| compound | space group | functional | lowest zone-center optical phonon frequency (negative if imaginary) [cm-1] |
|---|---|---|---|
| indium sulfide (In$_{4}$S$_{3}$) | R$\bar{3}$m | PET-MAD-S 1.6 (machine-learned potential) | -112.1 |